oxygen vacancy near the a-HfO2/a-Al2O3 interface (layer: amorphous HfO2, distance from interface 1: 3.0 Å, bonded atoms: 3 Hf) was studied in DFT-r2SCAN (remark: one site in one model; shallow levels aren't counted; a lower structure may be missing), where its stable charge state at the VBM of amorphous HfO2 equals 2 e and its charge state of lowest formation energy at the conduction band minimum of amorphous HfO2 equals 0.00 e. extra H atom at an interstitial site near the amorphous HfO2/amorphous SiO2 interface (d = 1.8 Å from interface 1 into a-HfO2, bonding: 1 O (q = +1), 2 Hf (q = -1)) was studied in DFT-HSE06 (remark: one site in one model; shallow levels aren't counted; its depth differs with its charge), where its stable charge state at the VBM of amorphous HfO2 equals 1 e and its charge state of lowest formation energy at the conduction band minimum of amorphous HfO2 equals -1 e.